Simulation summary

Within spin-polarized r2SCAN+rVV10 on geometries relaxed without spin, a shorted FeCAP made of (001)-oriented Pca21 Hf0.5Zr0.5O2 and (111)-oriented, nitrogen-terminated VN electrodes (thickness: 8 cation planes, alloy: ordered, electrodes: VN (B1) strained to the film, model: abrupt single-domain, P reference: cubic fluorite) (remark: the same calculation in r2SCAN+rVV10 missed its lab check; an electrode reconstructed; sensitive to spin; includes any change in the interface's bonding) is found to have a Φn(P away from electrode) − Φn(P toward electrode) of -0.97 eV. Within RPBE on r2SCAN+rVV10 geometries, a shorted capacitor of wurtzite AlN (0001) between Pt(111) electrodes (8 cation planes thick, fcc Pt strained to fit the film, abrupt single-domain model) (remark: the same calculation in r2SCAN+rVV10 missed its lab check; an electrode reconstructed; includes any change in the interface's bonding) is found to have a Φn(P away from electrode) − Φn(P toward electrode) of 0.02 eV.